1. aqueous cleavage of the Si-O bond of Si(OH)2-O in the ring Si(OH)2O(Si(OH)2O) (a cluster model of strained SiO2) by F⁻, 3 additional explicit water molecules, 1 M etchant, associative mechanism: B3LYP-D4/C-PCM (remark: this method missed its lab check) Gibbs free energy rise ΔG (25 °C, between the two barrier-defining points of ωB97M-V) 17.0 kJ mol⁻¹
2. the aqueous cleavage of the Si-O bond of Si(OH)3-OH by HCl, 3 further explicit waters, etchant at 1 mol/L, its parts already together, associative path: B3LYP-D4/C-PCM (remark: this method missed its lab check) Gibbs free energy rise ΔG (25 °C, between the two barrier-defining points of ωB97M-V) 80.5 kJ mol⁻¹
3. OH⁻-mediated Ge–Ge scission of GeH(SiH3)2-GeH3 (a cluster representing SiGe) in aqueous medium, reactants plus 3 explicit H2O, etchant conc. 1 M, direct non-adduct route: B3LYP-D4/C-PCM (remark: this method missed its lab check; ωB97M-V's barriers for Ge and SiGe are far above those from measured etch rates) Gibbs free energy rise ΔG (25 °C, between the two barrier-defining points of ωB97M-V) 116.0 kJ mol⁻¹
4. hydrolysis of the Ge-Ge bond in GeH(OH)2-GeH3 (a cluster model of germanium) in aqueous solution, adduct-free direct route in pure H₂O, 3 explicit waters in addition to the reactants: B3LYP-D4/C-PCM (remark: this method missed its lab check; ωB97M-V's barriers for Ge and SiGe are far above those from measured etch rates) Gibbs free energy rise ΔG (25 °C, between the two barrier-defining points of ωB97M-V) 143.9 kJ mol⁻¹
5. aqueous GeH(GeH3)2–H + H2O reaction (Ge–H cleavage, germanium cluster model), adduct-free direct route in pure H₂O, 4 explicit waters in addition to the reactants: B3LYP-D4/C-PCM (remark: this method missed its lab check; ωB97M-V's barriers for Ge and SiGe are far above those from measured etch rates) Gibbs free energy rise ΔG (25 °C, between the two barrier-defining points of ωB97M-V) 190.9 kJ mol⁻¹
6. ethylenediamine-mediated aqueous-phase reaction of H2O with the silicon cluster model Si(OH)3-SiH3 that breaks the Si–Si bond, 3 additional explicit water molecules, 1 M etchant, associative mechanism: B3LYP-D4/C-PCM (remark: this method missed its lab check) Gibbs free energy rise ΔG (25 °C, between the two barrier-defining points of ωB97M-V) 66.5 kJ mol⁻¹
7. the aqueous cleavage of the Si-Si bond of Si(OH)3-SiH2OH (a cluster model of silicon) by HF, 3 further explicit waters, etchant at 1 mol/L, associative path: B3LYP-D4/C-PCM (remark: this method missed its lab check) Gibbs free energy rise ΔG (25 °C, between the two barrier-defining points of ωB97M-V) 89.7 kJ mol⁻¹
8. aqueous cleavage of the Si-O bond of Si(OSiH3)(OH)2-OSiH3 (a cluster model of SiO2) by water (helped by NH4⁺), 3 additional explicit water molecules, 1 M etchant, associative mechanism: B3LYP-D4/C-PCM (remark: this method missed its lab check) Gibbs free energy rise ΔG (25 °C, between the two barrier-defining points of ωB97M-V) 103.0 kJ mol⁻¹
9. W–O bond cleavage in WO2(OH)-OWO2OH (a cluster model of WO3) by F⁻ in aqueous solution, plus 3 explicit H2O, etchant conc. 1 M, route beginning with attachment of the incoming group to the metal: B3LYP-D4/C-PCM (remark: this method missed its lab check; the metal has fewer neighbors than in many solids, so may react far more easily than its film; the metal may hold too few waters; ωB97M-V's barriers on metals are below measured ones; forms with a further bridge, which can be much lower, were left out) Gibbs free energy rise ΔG (25 °C, between the two barrier-defining points of ωB97M-V) 36.0 kJ mol⁻¹
10. hydrolytic cleavage of the Si–Cl bond in SiCl3-Cl in liquid water, associative route in pure H₂O, 3 explicit waters in addition to the reactants: B3LYP-D4/C-PCM (remark: this method missed its lab check) Gibbs free energy rise ΔG (25 °C, between the two barrier-defining points of ωB97M-V) 52.5 kJ mol⁻¹
11. aqueous-phase attack of the HF2⁻ ion that cleaves the Si–N bond of Si(NH2)3-NHSiF3 (a cluster representing silicon nitride), 3 additional explicit water molecules, 1 M etchant, associative mechanism: B3LYP-D4/C-PCM (remark: this method missed its lab check; probably overstates the barrier, as another protonated group would leave first; ωB97M-V's Si-N barriers are far below those from measured etch rates) Gibbs free energy rise ΔG (25 °C, between the two barrier-defining points of ωB97M-V) 67.5 kJ mol⁻¹
12. wet-etch step in which aqueous HF2⁻ breaks the Si-O bond of the SiO2 cluster model Si(OSiH3)3-OSiH3, 3 additional explicit water molecules, 1 M etchant, associative mechanism: B3LYP-D4/C-PCM (remark: this method missed its lab check) Gibbs free energy rise ΔG (25 °C, between the two barrier-defining points of ωB97M-V) 71.7 kJ mol⁻¹
13. the aqueous cleavage of the Si-N bond of Si(NHSiH3)3-NH2 (a cluster model of silicon nitride) by HF2⁻ with NH4⁺, 3 further explicit waters, etchant at 1 mol/L, its parts already together, associative path: B3LYP-D4/C-PCM (remark: this method missed its lab check; ωB97M-V's Si-N barriers are far below those from measured etch rates) Gibbs free energy rise ΔG (25 °C, between the two barrier-defining points of ωB97M-V) 37.8 kJ mol⁻¹
14. wet-etch step in which aqueous OH⁻ breaks the Si-O bond of the SiO2 cluster model Si(OH)3-OSi(OH)3, 4 additional explicit water molecules, 1 M etchant, associative mechanism: B3LYP-D4/C-PCM (remark: this method missed its lab check) Gibbs free energy rise ΔG (25 °C, between the two barrier-defining points of ωB97M-V) 76.0 kJ mol⁻¹
15. aqueous cleavage of the P-O bond of [P(O)(OH)2-OP(O)2(OH)]⁻ by water, adduct-free direct route in pure H₂O, 3 explicit waters in addition to the reactants: B3LYP-D4/C-PCM (remark: this method missed its lab check) Gibbs free energy rise ΔG (25 °C, between the two barrier-defining points of ωB97M-V) 110.4 kJ mol⁻¹
16. Si–N bond cleavage in Si(NH2)3-N(CH3)SiH3 (a cluster model of SiCN) by HF together with H3O⁺ in aqueous solution, 3 more waters included explicitly, 1 mol dm⁻³ etchant with its components already associated, proceeds associatively: B3LYP-D4/C-PCM (remark: this method missed its lab check; probably overstates the barrier, as another protonated group would leave first; a lower path may exist; ωB97M-V's Si-N barriers are far below those from measured etch rates) Gibbs free energy rise ΔG (25 °C, between the two barrier-defining points of ωB97M-V) 39.2 kJ mol⁻¹
17. water attack on Ge(SiH3)F2–H (molecular model of SiGe) with Ge–H bond scission in the aqueous phase, associative route in pure H₂O, 3 explicit waters in addition to the reactants: B3LYP-D4/C-PCM (remark: this method missed its lab check; ωB97M-V's barriers for Ge and SiGe are far above those from measured etch rates) Gibbs free energy rise ΔG (25 °C, between the two barrier-defining points of ωB97M-V) 119.9 kJ mol⁻¹
18. reaction SiH(SiH3)F-SiH3 + H2O (Si-Si cleavage, aqueous, Si cluster model), associative route in pure H₂O, 3 explicit waters in addition to the reactants: B3LYP-D4/C-PCM (remark: this method missed its lab check) Gibbs free energy rise ΔG (25 °C, between the two barrier-defining points of ωB97M-V) 105.7 kJ mol⁻¹
19. aqueous oxidation of the Ge-Si bond of GeH-Si at a corner of a ten-atom cage cut from silicon and capped with H, as on a (111) face, with Si elsewhere (a cluster model of SiGe) by peracetic acid, with 3 extra water molecules treated explicitly, 1 mol L⁻¹ etchant, oxidation via a multistep mechanism: B3LYP-D4/C-PCM (remark: this method missed its lab check; ωB97M-V's barriers for Ge and SiGe are far above those from measured etch rates) Gibbs free energy rise ΔG (25 °C, between the two barrier-defining points of ωB97M-V) 108.6 kJ mol⁻¹
20. aqueous-phase reaction of H2O2 with the yttrium silicate model cluster Y(OH)2(H2O)–OSi(OH)3 that breaks the Y–O bond but preserves the O–O bond, plus 3 explicit H2O, etchant conc. 1 M, route beginning with attachment of the incoming group to the metal: B3LYP-D4/C-PCM (remark: this method missed its lab check; the metal has fewer neighbors than in many solids, so may react far more easily than its film; the metal may hold too few waters; ωB97M-V's barriers on metals are below measured ones; forms with a further bridge, which can be much lower, were left out) Gibbs free energy rise ΔG (25 °C, between the two barrier-defining points of ωB97M-V) 50.3 kJ mol⁻¹
21. Ge–O bond cleavage in GeCl(OH)2-OGeH3 (a cluster model of GeO2) by HCl in aqueous solution, 3 more waters included explicitly, 1 mol dm⁻³ etchant with its components already associated, proceeds associatively: B3LYP-D4/C-PCM (remark: this method missed its lab check) Gibbs free energy rise ΔG (25 °C, between the two barrier-defining points of ωB97M-V) 26.1 kJ mol⁻¹
22. HF2⁻ attack on SiF3-H in water leading to Si–H cleavage, 3 additional explicit water molecules, 1 M etchant, associative mechanism: B3LYP-D4/C-PCM (remark: this method missed its lab check; rough, as its top isn't a saddle) Gibbs free energy rise ΔG (25 °C, between the two barrier-defining points of ωB97M-V) 32.2 kJ mol⁻¹
23. the aqueous cleavage of the Si-N bond of Si(CH3)(OH)2-NHSiH3 (a cluster model of SiCN) by F⁻, 3 further explicit waters, etchant at 1 mol/L, associative path: B3LYP-D4/C-PCM (remark: this method missed its lab check; ωB97M-V's Si-N barriers are far below those from measured etch rates) Gibbs free energy rise ΔG (25 °C, between the two barrier-defining points of ωB97M-V) 91.5 kJ mol⁻¹
24. the aqueous cleavage of the Si-O bond of Si(CH2NH2)(OH)2-OSiH3 (a cluster model of a low-k film or a silane's monolayer) by HF2⁻, 3 further explicit waters, etchant at 1 mol/L, associative path: B3LYP-D4/C-PCM (remark: this method missed its lab check) Gibbs free energy rise ΔG (25 °C, between the two barrier-defining points of ωB97M-V) 37.7 kJ mol⁻¹
25. Ga-N bond-breaking step in wet etching of GaN (modeled by the Ga(OH)2(H2O)-NHGa(OH)2(H2O) cluster) by liquid water, hydrolysis in pure water, 3 additional explicit water molecules: B3LYP-D4/C-PCM (remark: this method missed its lab check; the metal has fewer neighbors than in many solids, so may react far more easily than its film; the metal may hold too few waters; ωB97M-V's barriers on metals are below measured ones; forms with a further bridge, which can be much lower, were left out) Gibbs free energy rise ΔG (25 °C, between the two barrier-defining points of ωB97M-V) 72.7 kJ mol⁻¹
26. Ga–P bond cleavage in Ga(OH)2(H2O)-PH2 (a cluster model of GaP) by HF in aqueous solution, plus 6 explicit H2O, etchant conc. 1 M, route beginning with attachment of the incoming group to the metal: B3LYP-D4/C-PCM (remark: this method missed its lab check; the metal has fewer neighbors than in many solids, so may react far more easily than its film; the metal may hold too few waters; ωB97M-V's barriers on metals are below measured ones) Gibbs free energy rise ΔG (25 °C, between the two barrier-defining points of ωB97M-V) 63.5 kJ mol⁻¹
27. the aqueous cleavage of the Ta-N bond of TaO(OH)2-NHTaO(OH)2 (a cluster model of the oxidised surface of a nitride of Ta) by HF, 3 further explicit waters, etchant at 1 mol/L, a path on which the metal first binds the new group: B3LYP-D4/C-PCM (remark: this method missed its lab check; B3LYP-D4 and ωB97M-V disagree, so the saddle may be misplaced; a lower path may exist; the metal has fewer neighbors than in many solids, so may react far more easily than its film; the metal may hold too few waters; ωB97M-V's barriers on metals are below measured ones; forms with a further bridge, which can be much lower, were left out) Gibbs free energy rise ΔG (25 °C, between the two barrier-defining points of ωB97M-V) 111.7 kJ mol⁻¹
28. Si-Ge bond-breaking step in wet etching of SiGe (modeled by the Si(GeH3)2(OH)-GeH3 cluster) by liquid water, associative route in pure H₂O, 3 explicit waters in addition to the reactants: B3LYP-D4/C-PCM (remark: this method missed its lab check; a lower path may exist; ωB97M-V's barriers for Ge and SiGe are far above those from measured etch rates) Gibbs free energy rise ΔG (25 °C, between the two barrier-defining points of ωB97M-V) 105.0 kJ mol⁻¹
29. aqueous-phase Si–O bond cleavage by H2O in a Si(CH3)2(OH)-OSiH3 cluster model of low-k organosilicate glass, associative route in pure H₂O, 3 explicit waters in addition to the reactants: B3LYP-D4/C-PCM (remark: this method missed its lab check) Gibbs free energy rise ΔG (25 °C, between the two barrier-defining points of ωB97M-V) 134.1 kJ mol⁻¹
30. aqueous-phase oxidation of Ge(OH)3-SnH3 (a cluster representing GeSn) at the Ge-Sn bond by the HO2⁻ ion, with 3 extra water molecules treated explicitly, 1 mol L⁻¹ etchant, oxidation via a multistep mechanism: B3LYP-D4/C-PCM (remark: this method missed its lab check) Gibbs free energy rise ΔG (25 °C, between the two barrier-defining points of ωB97M-V) 49.2 kJ mol⁻¹
31. aqueous-phase hydrolysis of the W-O linkage by H3O⁺ in the WO2(OH)-OWO2OH cluster representing WO3, 3 extra explicit H2O, [etchant] = 1 M, hydrolysis pathway: B3LYP-D4/C-PCM (remark: this method missed its lab check; probably too high, as the hydronium must stay beside the bond; the metal has fewer neighbors than in many solids, so may react far more easily than its film; the metal may hold too few waters; ωB97M-V's barriers on metals are below measured ones; forms with a further bridge, which can be much lower, were left out) Gibbs free energy rise ΔG (25 °C, between the two barrier-defining points of ωB97M-V) 48.9 kJ mol⁻¹
32. H3O⁺-assisted Si–O bond cleavage by H3PO4 in the low-k organosilicate cluster model Si(OSiH3)2(CH3)-OSiH3 in aqueous solution, 3 extra explicit H2O, [preassociated etchant] = 1 M, direct route, no adduct: B3LYP-D4/C-PCM (remark: this method missed its lab check) Gibbs free energy rise ΔG (25 °C, between the two barrier-defining points of ωB97M-V) 77.6 kJ mol⁻¹